crystal  symmetry  system  lab value  theory  remark  result
InAl2BP4  R3m  -  -  sX-LDA  -  calculated band gap 0.4 eV
Cl1 H2 Lu1 O2  P21/m  -  -  HSE  -  lowest optical phonon at the zone centre (negative if imaginary) 97.46 cm⁻¹
Ag1 Ni1 Sc1 Sn1  F-43m  -  -  HSE  -  elastic constant C44 60.63 GPa; Poisson's ratio (Hill average) 0.373
Ag2 Mg1 Pb1 S4  P-42m  -  -  GGA-PBEsol  -  energy of formation -0.4 eV/atom
ordered Hf0.5Ti0.5Se2  P2/m  +2% biaxial strain in the (100) plane, other dimensions held  -  r2SCAN+D3(BJ)  -  mean distance to the nearest neighbour 2.603 Å; shortest distance from Ti to its first shell of neighbours 2.590 Å; longest distance from Ti to its first shell of neighbours 2.591 Å
PtNi3  R-3m  +3% shear strain between [1-100] and [0001]  unstrained Ni0.75Pt0.25 (alloy): saturation moment per atom 0.44 μB  HSE  doubtful: the cell isn't fully relaxed  net moment 0.8 μB/atom
CaAlGa3  I-4m2  -  -  GGA-PBEsol  -  volume 20 Å³/atom
Cu2 Hf1  P6/mmm  +0.75% biaxial strain in the (0001) plane  -  r2SCAN+SOC  doubtful  energy relative to the unstrained cell 1.387 meV/atom
Al7 Ba2 Zn1  P-4m2  -  -  HSE  -  energy of formation -0.3 eV/atom
Rb2 S4 Sc1 Y1  P-3m1  -  -  SCAN+rVV10  -  energy of formation -2.1 eV/atom
Al1 Au1 S2  P2/c  +1.5% uniaxial strain along [001]  -  GGA-PBEsol  -  energy relative to the unstrained cell 1.423 meV/atom; uniaxial stress, positive in tension 1.634 GPa
Mg2CdZn3Se6  P3m1  -  -  r²SCAN  -  density 4.619 g/cm³; mean distance to the nearest neighbour 2.505 Å; lattice constant a 4.116 Å; lattice constant c 20.36 Å; mean distance from the Se site to its 4 nearest neighbours 2.530 Å
Ca1 N4 Si2 Zn1  I-4  -  -  HSE12s  -  calculated smallest direct gap 4.687 eV
Cs2PdClBr3  Amm2  -  -  GGA-PBEsol  doubtful  mean electron mass 1.07 m_e
ZnCd3O4  P-43m  -  -  r²SCAN  -  density 6.372 g/cm³; mean distance to the nearest neighbour 2.067 Å; lattice constant a 4.954 Å; mean distance from Zn to its 4 nearest neighbours 1.985 Å; mean distance from Cd to its 4 nearest neighbours 2.204 Å
Ge2SSe3  P-1  -  -  r2SCAN+SOC  -  calculated band gap 0.0 eV